With r²SCAN-D4//ωB97X-D3(BJ), we obtain for the ligand-exchange channel of the gas-phase ReF₆ + SiH₃N(CH₃)₂ reaction leading to Re(N(CH₃)₂)F₅ + SiH₃F (remark: not checked against measurements; strong spin-orbit coupling is left out) an enthalpy change from reactants to products at 298 K of -155.9 kJ mol⁻¹. With r²SCAN-D4//ωB97X-D3(BJ), we obtain for the metathesis reaction TaH₃F₂ + SiH₄ → TaH₄F + SiH₃F in the gas phase (remark: not checked against measurements) an enthalpy change from reactants to products at 298 K of 118.7 kJ mol⁻¹. With PW6B95-D3(BJ)//ωB97X-D3(BJ), we obtain for the gas-phase abstraction Sn(CH3)4 + NH2 → Sn(CH2)(CH3)3 + NH3 an enthalpy change from reactants to products at 298 K of -17.0 kJ mol⁻¹. Calculations on the gas-phase protolysis NiH(tmeda)Cl + H2 → NiH2(tmeda) + HCl (tmeda: tetramethylethylenediamine) with r²SCAN-D4//ωB97X-D3(BJ) (remark: the same calculation in ωB97M-V missed its lab check on transition metals' reaction enthalpies; a ground state's spin is unsure) yield an enthalpy change from reactants to products at 298 K of 116.5 kJ mol⁻¹. Calculations on the metathesis reaction WH(CH₃)₅ + AlH₃ → WH₂(CH₃)₄ + AlH₂(CH₃) in the gas phase with r²SCAN-D4//ωB97X-D3(BJ) (remark: not checked against measurements) yield an enthalpy change from reactants to products at 298 K of -54.0 kJ mol⁻¹. Calculations on the gas-phase oxygen transfer Rh(MeCp) + N2O → RhO(MeCp) + N2 with CCSD(T)//ωB97X-D3(BJ) (remark: the same calculation in ωB97M-V missed its lab check on transition metals' reaction enthalpies) yield an enthalpy change from reactants to products at 298 K of -335.2 kJ mol⁻¹. Calculations on the gas-phase abstraction MoBr4 + SiCl3 → MoBr3 + SiBrCl3 with PW6B95-D3(BJ)//ωB97X-D3(BJ) (remark: the same calculation in ωB97M-V missed its lab check on transition metals' reaction enthalpies) yield an enthalpy change from reactants to products at 298 K of -90.9 kJ mol⁻¹. With PBE0-D3(BJ)//ωB97X-D3(BJ), we obtain for the insertion channel of the gas-phase SiF₂ + WOF₄ reaction leading to WO(SiF₃)F₃ (remark: the same calculation in ωB97M-V missed its lab check on transition metals' reaction enthalpies) an enthalpy change from reactants to products at 298 K of -151.0 kJ mol⁻¹. Calculations on the gas-phase oxidative addition Rh(EtCp) + PH3 → RhH(EtCp)(PH2) with ωB97M-V//ωB97X-D3(BJ) (remark: this method missed its lab check on transition metals' reaction enthalpies) yield an enthalpy change from reactants to products at 298 K of -167.7 kJ mol⁻¹, a molar Gibbs energy change on reaction at 100 °C and a pressure of 1 bar of -103.5 kJ mol⁻¹, a molar Gibbs energy change on reaction at 200 °C and a pressure of 1 bar of -86.0 kJ mol⁻¹, a molar Gibbs energy change on reaction at 300 °C and a pressure of 1 bar of -68.6 kJ mol⁻¹ and a molar Gibbs energy change on reaction at 400 °C and a pressure of 1 bar of -51.5 kJ mol⁻¹. With PW6B95-D3(BJ)//ωB97X-D3(BJ), we obtain for the gas-phase formation of W(OOH)Cl₄ and HCl from WCl₅ and H₂O₂ by protonolysis (remark: the same calculation in ωB97M-V missed its lab check on transition metals' reaction enthalpies; strong spin-orbit coupling is left out) an enthalpy change from reactants to products at 298 K of -20.7 kJ mol⁻¹. With r²SCAN-D4//ωB97X-D3(BJ), we obtain for the gas-phase reaction MoCp2 + SiH(OSiH3)3 → MoH(Si(OSiH3)3)Cp2 (second reactant: a molecular model of a hydride; surface modeled: silica) (remark: not checked against measurements) an enthalpy change from reactants to products at 298 K of -161.8 kJ mol⁻¹. With PBE0-D3(BJ)//ωB97X-D3(BJ), we obtain for RhH(CO)₃ + CH₃CH₂I → RhH(C₂H₅)I(CO)₃ (gas phase, oxidative addition) (remark: the same calculation in ωB97M-V missed its lab check on transition metals' reaction enthalpies) an enthalpy change from reactants to products at 298 K of -57.5 kJ mol⁻¹. With PW6B95-D3(BJ)//ωB97X-D3(BJ), we obtain for the metathesis reaction TaH₃Cl₂ + AlH₃ → TaH₄Cl + AlH₂Cl in the gas phase (remark: not checked against measurements) an enthalpy change from reactants to products at 298 K of 46.2 kJ mol⁻¹. With CCSD(T)//ωB97X-D3(BJ), we obtain for the bimolecular gas-phase abstraction step GeH₃ + IrF₆ → GeH₃F + IrF₅ (remark: the same calculation in ωB97M-V missed its lab check on transition metals' reaction enthalpies; a ground state's spin is unsure; strong spin-orbit coupling is left out) an enthalpy change from reactants to products at 298 K of -215.7 kJ mol⁻¹. With ωB97M-V//ωB97X-D3(BJ), we obtain for the bimolecular gas-phase abstraction step H + W(CH₃)₆ → W(CH₂)(CH₃)₅ + H₂ (remark: this method missed its lab check on transition metals' reaction enthalpies; a species has a lower, rearranged form) an enthalpy change from reactants to products at 298 K of -25.8 kJ mol⁻¹, a molar Gibbs energy change on reaction at 100 °C and a pressure of 1 bar of -40.7 kJ mol⁻¹, a molar Gibbs energy change on reaction at 200 °C and a pressure of 1 bar of -44.6 kJ mol⁻¹, a molar Gibbs energy change on reaction at 300 °C and a pressure of 1 bar of -48.4 kJ mol⁻¹ and a molar Gibbs energy change on reaction at 400 °C and a pressure of 1 bar of -52.3 kJ mol⁻¹. With PW6B95-D3(BJ)//ωB97X-D3(BJ), we obtain for the gas-phase oxidative addition IrCl(CO)3 + SiH2Cl2 → Ir(SiH2Cl)Cl2(CO)3 (remark: the same calculation in ωB97M-V missed its lab check on transition metals' reaction enthalpies) an enthalpy change from reactants to products at 298 K of 25.9 kJ mol⁻¹. Calculations on the metathesis reaction PtF₆ + SiH₂Cl₂ → PtHF₅ + SiHCl₂F in the gas phase with ωB97M-V//ωB97X-D3(BJ) (remark: not checked against measurements; a species has a lower, rearranged form; strong spin-orbit coupling is left out) yield an enthalpy change from reactants to products at 298 K of -255.4 kJ mol⁻¹, a molar Gibbs energy change on reaction at 100 °C and a pressure of 1 bar of -272.0 kJ mol⁻¹, a molar Gibbs energy change on reaction at 200 °C and a pressure of 1 bar of -276.4 kJ mol⁻¹, a molar Gibbs energy change on reaction at 300 °C and a pressure of 1 bar of -280.7 kJ mol⁻¹ and a molar Gibbs energy change on reaction at 400 °C and a pressure of 1 bar of -285.1 kJ mol⁻¹. Calculations on the metathesis reaction MoO₂(CH₃)Br + Al(CH₃)₃ → MoO₂(CH₃)₂ + Al(CH₃)₂Br in the gas phase with CCSD(T)//ωB97X-D3(BJ) (remark: not checked against measurements) yield an enthalpy change from reactants to products at 298 K of -22.7 kJ mol⁻¹. Calculations on the bimolecular gas-phase abstraction step SiH₃ + IrCl(CO)₃ → SiH₃Cl + Ir(CO)₃ with r²SCAN-D4//ωB97X-D3(BJ) (remark: the same calculation in ωB97M-V missed its lab check on transition metals' reaction enthalpies; strong spin-orbit coupling is left out) yield an enthalpy change from reactants to products at 298 K of -66.3 kJ mol⁻¹. Calculations on the gas-phase protolysis Pt(MeCp)(CH3)(OH)2 + H2O → Pt(MeCp)(OH)3 + CH4 with ωB97M-V//ωB97X-D3(BJ) (remark: this method missed its lab check on transition metals' reaction enthalpies) yield an enthalpy change from reactants to products at 298 K of 28.5 kJ mol⁻¹, a molar Gibbs energy change on reaction at 100 °C and a pressure of 1 bar of 35.7 kJ mol⁻¹, a molar Gibbs energy change on reaction at 200 °C and a pressure of 1 bar of 37.7 kJ mol⁻¹, a molar Gibbs energy change on reaction at 300 °C and a pressure of 1 bar of 39.8 kJ mol⁻¹ and a molar Gibbs energy change on reaction at 400 °C and a pressure of 1 bar of 41.9 kJ mol⁻¹. Calculations on the gas-phase ligand exchange HfH2F2 + AlH3 → HfH3F + AlH2F with r²SCAN-D4//ωB97X-D3(BJ) (remark: not checked against measurements) yield an enthalpy change from reactants to products at 298 K of 58.8 kJ mol⁻¹. With PW6B95-D3(BJ)//ωB97X-D3(BJ), we obtain for the gas-phase protolysis SiF4 + CH3SH → SiF3SCH3 + HF an enthalpy change from reactants to products at 298 K of 87.3 kJ mol⁻¹. With CCSD(T)//ωB97X-D3(BJ), we obtain for Rh(CH₂CHCH₂)(CO) + HBr → RhH(CH₂CHCH₂)Br(CO) (gas phase, oxidative addition) (remark: the same calculation in ωB97M-V missed its lab check on transition metals' reaction enthalpies) an enthalpy change from reactants to products at 298 K of -129.4 kJ mol⁻¹. Calculations on the metathesis reaction NbI₅ + SiCl₄ → NbClI₄ + SiCl₃I in the gas phase with ωB97M-V//ωB97X-D3(BJ) (remark: not checked against measurements) yield an enthalpy change from reactants to products at 298 K of 7.9 kJ mol⁻¹, a molar Gibbs energy change on reaction at 100 °C and a pressure of 1 bar of 0.0 kJ mol⁻¹, a molar Gibbs energy change on reaction at 200 °C and a pressure of 1 bar of -2.3 kJ mol⁻¹, a molar Gibbs energy change on reaction at 300 °C and a pressure of 1 bar of -4.8 kJ mol⁻¹ and a molar Gibbs energy change on reaction at 400 °C and a pressure of 1 bar of -7.3 kJ mol⁻¹. With PW6B95-D3(BJ)//ωB97X-D3(BJ), we obtain for the metathesis reaction CrO₂Cl₂ + SiH(CH₃)₃ → CrH(O)₂Cl + SiCl(CH₃)₃ in the gas phase (remark: not checked against measurements; a species has a lower, rearranged form) an enthalpy change from reactants to products at 298 K of -24.1 kJ mol⁻¹. With CCSD(T)//ωB97X-D3(BJ), we obtain for the gas-phase ligand exchange TiH3Br + AlH3 → TiH4 + AlH2Br (remark: not checked against measurements) an enthalpy change from reactants to products at 298 K of 59.2 kJ mol⁻¹. Calculations on the gas-phase protolysis Sc(Me-amd)Cp2 + N2H4 → Sc(Me-amd)(NH2NH)Cp + CpH (Me-amd: N,N'-dimethylacetamidinate) with PW6B95-D3(BJ)//ωB97X-D3(BJ) (remark: the same calculation in ωB97M-V missed its lab check on transition metals' reaction enthalpies) yield an enthalpy change from reactants to products at 298 K of 70.3 kJ mol⁻¹. With PBE0-D3(BJ)//ωB97X-D3(BJ), we obtain for the metathesis reaction Ir(CH₂CHCH₂)(CO)₃ + Zn(C₂H₅)₂ → Ir(C₂H₅)(CO)₃ + Zn(CH₂CHCH₂)(C₂H₅) in the gas phase (remark: not checked against measurements) an enthalpy change from reactants to products at 298 K of 52.7 kJ mol⁻¹. Calculations on the metathesis reaction MoCl₅ + In(CH₃)₃ → Mo(CH₃)Cl₄ + In(CH₃)₂Cl in the gas phase with ωB97M-V//ωB97X-D3(BJ) (remark: not checked against measurements) yield an enthalpy change from reactants to products at 298 K of -88.9 kJ mol⁻¹, a molar Gibbs energy change on reaction at 100 °C and a pressure of 1 bar of -87.6 kJ mol⁻¹, a molar Gibbs energy change on reaction at 200 °C and a pressure of 1 bar of -87.4 kJ mol⁻¹, a molar Gibbs energy change on reaction at 300 °C and a pressure of 1 bar of -87.3 kJ mol⁻¹ and a molar Gibbs energy change on reaction at 400 °C and a pressure of 1 bar of -87.2 kJ mol⁻¹. With PBE0-D3(BJ)//ωB97X-D3(BJ), we obtain for the gas-phase ligand exchange Cu(acac)2 + SiH2I2 → Cu(acac)I + SiH2IOC(CH3)(CHC(CH3)(O)) (acac: acetylacetonate) (remark: not checked against measurements) an enthalpy change from reactants to products at 298 K of -8.1 kJ mol⁻¹. Calculations on the gas-phase abstraction RhH(CO)4 + CF3 → Rh(CO)4 + CHF3 with PW6B95-D3(BJ)//ωB97X-D3(BJ) (remark: the same calculation in ωB97M-V missed its lab check on transition metals' reaction enthalpies) yield an enthalpy change from reactants to products at 298 K of -162.8 kJ mol⁻¹. Calculations on the gas-phase oxidative addition Rh(Me-amd)(CO) + H2S → RhH(Me-amd)(SH)(CO) (Me-amd: N,N'-dimethylacetamidinate) with r²SCAN-D4//ωB97X-D3(BJ) (remark: the same calculation in ωB97M-V missed its lab check on transition metals' reaction enthalpies) yield an enthalpy change from reactants to products at 298 K of -152.7 kJ mol⁻¹.